DFT results

According to r²SCAN, LiCaNpO5 (C2/c) has a nearest-neighbour bond length d(Li–O) of 1.92 Å, a nearest-neighbour bond length d(Np–O) of 1.92 Å and a nearest-neighbour bond length d(Ca–O) of 2.28 Å. According to r²SCAN, V$_2$Rh$_9$Ir (P4/mmm, tetragonal) has a closest Rh–Rh contact distance of 2.66 Å, a nearest-neighbour bond length d(V–Rh) of 2.66 Å and a nearest-neighbour bond length d(Rh–Ir) of 2.68 Å. According to r²SCAN, HfTi$_5$Fe$_6$ (Cmmm, orthorhombic) has a nearest-neighbour bond length d(Ti–Fe) of 2.53 Å and a nearest-neighbour bond length d(Hf–Fe) of 2.60 Å. According to r²SCAN, SrIrGa3 (Cmcm) has a nearest-neighbour bond length d(Ir–Ga) of 2.42 Å and a nearest-neighbour bond length d(Sr–Ga) of 3.22 Å. At the r²SCAN level, Mg$_2$Cu$_2$In (C2/m, monoclinic) shows a closest Cu–Cu contact distance of 2.39 Å, a nearest-neighbour bond length d(Cu–In) of 2.60 Å and a nearest-neighbour bond length d(Mg–Cu) of 2.76 Å. According to r²SCAN, Ru$_2$Zn$_2$Ge (P4/mbm, tetragonal) has a nearest-neighbour bond length d(Ru–Ge) of 2.38 Å and a nearest-neighbour bond length d(Ru–Zn) of 2.61 Å. According to r²SCAN, Tb3O2(SeO3)2Cl (Pnma) has a nearest-neighbour bond length d(Se–O) of 1.69 Å, a nearest-neighbour bond length d(Tb–O) of 2.20 Å and a nearest-neighbour bond length d(Tb–Cl) of 2.81 Å. According to r2SCAN+rVV10, Li2AgScI6 (R3) has a nearest-neighbour bond length d(Sc–I) of 2.89 Å, a nearest-neighbour bond length d(Li–I) of 2.96 Å and a nearest-neighbour bond length d(Ag–I) of 2.98 Å. According to r²SCAN, LaIrGa (P63/mmc) has a nearest-neighbour bond length d(Ir–Ga) of 2.50 Å and a nearest-neighbour bond length d(La–Ir) of 3.24 Å. According to r²SCAN, KCu$_2$VS$_4$ (Ama2, orthorhombic) has a nearest-neighbour bond length d(V–S) of 2.15 Å, a nearest-neighbour bond length d(Cu–S) of 2.27 Å and a nearest-neighbour bond length d(K–S) of 3.33 Å. According to r²SCAN, TiPd$_3$Au$_2$ (Cmmm, orthorhombic) has a nearest-neighbour bond length d(Ti–Pd) of 2.73 Å and a nearest-neighbour bond length d(Pd–Au) of 2.75 Å. According to r2SCAN+U, V$_2$(HPO$_4$)$_3$(PO$_4$) (P1, triclinic) has a nearest-neighbour bond length d(H–O) of 0.99 Å, a nearest-neighbour bond length d(P–O) of 1.48 Å and a nearest-neighbour bond length d(V–O) of 1.83 Å. At the r2SCAN+rVV10 level, C$_{13}$H$_{17}$Cl$_2$N$_5$O$_2$Pt (P$\bar{1}$, triclinic) shows a nearest-neighbour bond length d(O–H) of 0.99 Å, a nearest-neighbour bond length d(N–H) of 1.05 Å, a nearest-neighbour bond length d(C–H) of 1.08 Å, a closest N–N contact distance of 1.33 Å, a nearest-neighbour bond length d(C–N) of 1.35 Å and a nearest-neighbour bond length d(Pt–N) of 1.96 Å. According to r2SCAN+U, Ba3AgFe2O9 (P-3m1) has a nearest-neighbour bond length d(Fe–O) of 1.91 Å, a nearest-neighbour bond length d(Ag–O) of 2.12 Å and a nearest-neighbour bond length d(Ba–O) of 2.81 Å. At the r²SCAN level, Ni6AlAs (P4/mmm) shows a nearest-neighbour bond length d(Ni–Al) of 2.49 Å, a nearest-neighbour bond length d(Ni–As) of 2.49 Å and a closest Ni–Ni contact distance of 2.49 Å. According to r2SCAN+rVV10, Na$_3$Ba$_2$NpS$_6$ (C2/m, monoclinic) has a nearest-neighbour bond length d(Np–S) of 2.60 Å, a nearest-neighbour bond length d(Na–S) of 2.85 Å and a nearest-neighbour bond length d(Ba–S) of 3.09 Å. At the r²SCAN level, ordered Ca$_2$Mg$_{0.5}$Zn$_{0.5}$ (F$\bar{4}$3m, cubic) shows a nearest-neighbour bond length d(Ca–Zn) of 3.07 Å, a closest Mg–Mg contact distance of 3.21 Å and a nearest-neighbour bond length d(Ca–Mg) of 3.61 Å. According to r2SCAN+rVV10, C$_6$H$_{16}$Br$_4$Cu$_2$N$_2$ (P2$_1$/c, monoclinic) has a nearest-neighbour bond length d(N–H) of 1.03 Å, a nearest-neighbour bond length d(H–C) of 1.09 Å, a nearest-neighbour bond length d(H–Br) of 2.31 Å and a nearest-neighbour bond length d(Cu–Br) of 2.44 Å. According to r²SCAN, UPt$_3$ (P6$_3$/mmc, hexagonal) has a closest Pt–Pt contact distance of 2.82 Å and a nearest-neighbour bond length d(U–Pt) of 2.89 Å. At the r²SCAN level, Sc$_2$InAl$_2$ (Cmmm, orthorhombic) shows a closest Al–Al contact distance of 2.59 Å, a nearest-neighbour bond length d(In–Al) of 2.84 Å and a nearest-neighbour bond length d(Sc–Al) of 2.96 Å. At the r²SCAN level, Cu$_5$Ge$_2$ (R3m, rhombohedral) shows a closest Cu–Cu contact distance of 2.41 Å and a nearest-neighbour bond length d(Cu–Ge) of 2.42 Å. At the r2SCAN+rVV10 level, CsRuSe$_2$ (C2/c, monoclinic) shows a nearest-neighbour bond length d(Ru–Se) of 2.39 Å and a nearest-neighbour bond length d(Cs–Se) of 3.62 Å. At the r²SCAN level, Pt2RhS4 (Imma) shows a nearest-neighbour bond length d(Pt–S) of 2.32 Å and a nearest-neighbour bond length d(Rh–S) of 2.37 Å. According to r²SCAN, NaMgGaF$_6$ (P$\bar{3}$1c, trigonal) has a nearest-neighbour bond length d(Ga–F) of 1.90 Å, a nearest-neighbour bond length d(Mg–F) of 1.99 Å and a nearest-neighbour bond length d(Na–F) of 2.32 Å.